Simulation summary

crystal, symmetry, case, theory, theoretical energy gap [eV]
Nb36Sr5BaO96, "C2, no. 5", -, r²SCAN, 2.43
brownmillerite In2Sr2O5, "Ima2, no. 46", -, HSE06, 2.36
Pt2CuS4, "P2/m, no. 10", -, HSE06, 0.90
CuGeAsSe, "Pca2_1, no. 29", -, r2SCAN+rVV10, 0.16
Mo2Zn3O9, "P2_1/m, no. 11", start: r²SCAN, GW (G₀W₀@r2SCAN), 5.83
Be12Fe, "I4/mmm, no. 139", -, GGA-PBEsol, 0.00
ZrCuTlSe3, "Cmcm, no. 63", -, r²SCAN, 0.54
Mg3SeS2, P-3m1, -, HSE06, 2.94
Al15Ag16BTe8Se24, "P1, no. 1", -, HSEsol, 2.11
Zr2HfN4, "Pnma, no. 62", -, HSE06, 0.57
Al3ScN4, "Cm, no. 8", -, DD-RSH-CAM, 5.64
InZnPTe, "R3m, no. 160", -, HSE06, 1.33